Vanadium (V, which isn't a vacancy) on Si's site in 4H-SiC (space group P63mc) (4H polytype, charge -1, spin 1, on the quasi-cubic site of Si, about C3v symmetry, nucleus: Si with 4 C at 1.85 to 1.91 Å, 3.14 Å from the atom with the most spin, mean of 3 alike) was studied in hybrid DFT (HSE06), where its atomic spin population (Voronoi partitioning) equals 0.008 electrons, its s-orbital spin population in the atom's PAW sphere equals 0.003 electrons and its p-projected spin magnetization within the atom's PAW sphere equals 0.004 electrons.

Within PBEsol on HSE06 geometries, the Nᵢ-Zr_Hf associate in monoclinic hafnium dioxide (charge 0, spin 1/2, about C1 symmetry, nucleus: Hf with 7 O at 2.07 to 2.29 Å and 1 N at 2.21 Å, 2.21 Å from the atom with the most spin) (remark: this charge is never the stable one) is found to have an atomic spin population (Voronoi partitioning) of -0.006 electrons.

Within r2SCAN on HSE06 geometries, the Ta_Hf-Si_Hf associate in HZO (space group Pc) (polar orthorhombic phase, Hf and Zr in alternate (001) planes, charge 0, spin 1/2, about C1 symmetry, nucleus: O with 1 Ta at 2.10 Å, 2 Zr at 2.15 to 2.20 Å and 1 Hf at 2.26 Å, 2.1 Å from the atom with the most spin) (remark: this charge is never the stable one) is found to have an atomic spin population (Voronoi partitioning) of 0.041 electrons.

The Vac_Si-Bi_Si associate in diamond cubic silicon (space group Fd3̄m) (charge 0, spin 1/2, about Cs symmetry, nucleus: Si with 3 Si at 2.34 to 2.35 Å, 3.85 Å from the atom with the most spin) was studied in hybrid DFT (HSE06) (remark: the ground state is unsure; may be spin-contaminated), where its atomic spin population (Voronoi partitioning) equals -0.416 electrons, its s-orbital spin population in the atom's PAW sphere equals -0.029 electrons, its p-projected spin magnetization within the atom's PAW sphere equals -0.143 electrons and its d-projected spin magnetization within the atom's PAW sphere equals 0.003 electrons.